First-principles data

DFT-PBEsol predicts that Si substituting for In in corundum-type In2O3 (R-3c) (25% Si) has a lattice parameter a of 5.355 Å, an average bond length at the dopant site (6 nearest neighbors) of 1.838 Å and a ΔV_atom/V_atom of -7.058 %.

DFT-PBEsol gives Zn_Al (site 1 of 3) in rhombohedral Al₃GaO₆ (R3) (1 in 12) a lattice parameter a of 4.855 Å, a c lattice constant of 13.17 Å, an average bond length at the dopant site (6 nearest neighbors) of 2.037 Å and a ΔV_atom/V_atom of 1.329 %.

PBE+D3(BJ) gives vanadium replacing molybdenum (site 2 of 2) in monoclinic Mo₂WS₆ (Cm) (1 in 6) a lattice parameter a of 11.92 Å, a lattice parameter b of 3.162 Å, a c lattice constant of 9.374 Å, an average bond length at the dopant site (6 nearest neighbors) of 2.347 Å and a ΔV_atom/V_atom of -1.532 %.

DFT-PBE gives a sheet of In2Te2S a lattice parameter a of 4.097 Å, a mean NN distance of 2.881 Å, a thickness between the outermost atoms of 6.691 Å, an average bond length from S to its 3 closest atoms of 2.901 Å and an average bond length from Te to its 3 closest atoms of 2.877 Å.

DFT-PBEsol gives Bi substituting for Sn in SnSiO4 (C2221) (1 in 4) a lattice parameter a of 7.295 Å, a lattice parameter b of 7.131 Å, a c lattice constant of 7.688 Å, an average bond length at the dopant site (4 nearest neighbors) of 2.117 Å and a ΔV_atom/V_atom of 2.508 %.

DFT-r2SCAN gives trigonal Hg₃S₂Te (P3m1) a lattice parameter a of 4.341 Å and a c lattice constant of 10.68 Å.

DFT-PBEsol gives monoclinic W₃Nb₃C₅ (Cm) a lattice parameter a of 5.379 Å, a lattice parameter b of 9.335 Å, a c lattice constant of 5.336 Å, a volumetric mass density of 11.74 g/cm3, a mean NN distance of 2.113 Å and a lattice angle β of the conventional cell of 109.9 °.

DFT-PBE predicts that vanadium replacing molybdenum (3-fold site) in trigonal Mo₃Ta₃C₄Si₂ (P3̄m1) (11.1% V) has a lattice parameter a of 3.124 Å, a c lattice constant of 17.66 Å, an average bond length at the dopant site (3 nearest neighbors) of 2.053 Å and a ΔV_atom/V_atom of -0.564 %.

DFT-PBEsol gives trigonal ScInCu₂O₄ (P3̄m1) a lattice parameter a of 3.255 Å, a c lattice constant of 11.44 Å, a volumetric mass density of 5.547 g/cm3, a mean NN distance of 1.900 Å and an average bond length from Sc to its 6 closest atoms of 2.125 Å.

DFT-PBEsol predicts that P_S in NaCl-type CaS (6.25% P) has a lattice parameter a of 5.642 Å, an average bond length at the dopant site (6 nearest neighbors) of 2.848 Å and a ΔV_atom/V_atom of 0.554 %.

DFT-r2SCAN gives trigonal Al₄PBi₂Sb (P3m1) a lattice parameter a of 4.290 Å and a c lattice constant of 14.19 Å.

DFT-PBEsol gives monoclinic In₃P₂As (Pm) a lattice parameter a of 7.284 Å, a lattice parameter b of 4.206 Å, a c lattice constant of 10.30 Å, a volumetric mass density of 5.065 g/cm3, a mean NN distance of 2.558 Å and a lattice angle β of the conventional cell of 90.03 °.

r²SCAN+D3(BJ) predicts that Zn_Cu in orthorhombic BiCuSCl₂ (Cmcm) (25% Zn) has a lattice parameter a of 4.201 Å, a lattice parameter b of 12.29 Å, a c lattice constant of 8.569 Å, an average bond length at the dopant site (2 nearest neighbors) of 2.422 Å and a ΔV_atom/V_atom of 3.716 %.

DFT-PBEsol predicts that monoclinic La₄Sr₃ (Cm) has a lattice parameter a of 6.607 Å, a lattice parameter b of 3.819 Å, a c lattice constant of 22.50 Å, a volumetric mass density of 4.812 g/cm3, a mean NN distance of 3.734 Å and an average bond length from La to its 12 closest atoms of 3.802 Å.

DFT-PBEsol gives orthorhombic TaTiC (Imma) a lattice parameter a of 6.124 Å, a lattice parameter b of 6.165 Å and a c lattice constant of 8.386 Å.

DFT-PBEsol gives wurtzite CdO (under -1% of biaxial strain in the (0001) plane) a lattice parameter a of 3.601 Å and a c lattice constant of 5.781 Å.

DFT-PBE predicts that CdZn3O4 (P-4m2) has a lattice parameter a of 3.347 Å and a c lattice constant of 9.593 Å.

DFT-r2SCAN predicts that tetragonal Zr₂HfN₃ (I4/mmm) has a lattice parameter a of 3.224 Å and a c lattice constant of 13.73 Å.

PBE+D3(BJ) predicts that trigonal GaInSSe (P3m1) has a lattice parameter a of 3.814 Å and a c lattice constant of 16.18 Å.

DFT-PBEsol predicts that cubic GaInPt (F4̄3m) has a lattice parameter a of 6.164 Å.

DFT-PBE gives rhombohedral Al₄CoRu (R3̄m) a lattice parameter a of 4.079 Å, a c lattice constant of 20.01 Å, a volumetric mass density of 4.628 g/cm3, a mean NN distance of 2.466 Å and a shortest interatomic distance of 2.439 Å.

r²SCAN+D3(BJ) predicts that La_Th in orthorhombic ThBaBr₆ (Pmma) (1 in 4) has a lattice parameter a of 9.502 Å, a lattice parameter b of 4.528 Å, a c lattice constant of 11.72 Å, an average bond length at the dopant site (9 nearest neighbors) of 3.160 Å and a ΔV_atom/V_atom of 0.700 %.

DFT-PBE predicts that B_Cd (site 1 of 4) in hexagonal CdS (P6₃mc) (4.17% B) has a lattice parameter a of 4.168 Å, a c lattice constant of 27.05 Å, an average bond length at the dopant site (4 nearest neighbors) of 1.999 Å and a ΔV_atom/V_atom of -2.271 %.

PBE+D3(BJ) predicts that P_S (site 3 of 4) in triclinic ReMoS₄ (P1̄) (1 in 16) has a lattice parameter a of 3.114 Å, a lattice parameter b of 5.413 Å, a c lattice constant of 12.42 Å, an average bond length at the dopant site (3 nearest neighbors) of 2.434 Å and a ΔV_atom/V_atom of -0.718 %.